{"compound": "Zr3CoNi2Zn3", "space_group": "P-62m", "method": "optB86b-vdW", "net magnetic moment μ [Bohr magnetons per atom]": 0.00}
{"compound": "tetragonal Cs₂NiF₅", "space_group": "P4/mmm", "method": "DFT-HSE06", "net magnetic moment μ [Bohr magnetons per atom]": 0.00}
{"compound": "orthorhombic VCrPt₄", "space_group": "Pmmm", "method": "v2-sregTM", "net magnetic moment μ [Bohr magnetons per atom]": 0.28}
{"compound": "trigonal FeMo₃Al₂", "space_group": "P3m1", "method": "DFT-r2SCAN", "remark": "not the ground state", "net magnetic moment μ [Bohr magnetons per atom]": 0.35}
{"compound": "hexagonal TaRu₃Co₂", "space_group": "P6̄m2", "method": "DFT (LDA)", "net magnetic moment μ [Bohr magnetons per atom]": 0.35}
{"compound": "trigonal TiV₂S₄Se₂", "space_group": "P3̄m1", "method": "vdW-DF", "net magnetic moment μ [Bohr magnetons per atom]": 0.23}
{"compound": "orthorhombic Fe₂BiSbO₈", "space_group": "Immm", "system": "+1.6% axial strain in the [100] direction", "method": "BLYP", "net magnetic moment μ [Bohr magnetons per atom]": 0.00}
{"compound": "trigonal CoNi₃Cu₈", "space_group": "P3̄m1", "method": "DFT-r2SCAN", "net magnetic moment μ [Bohr magnetons per atom]": 0.27}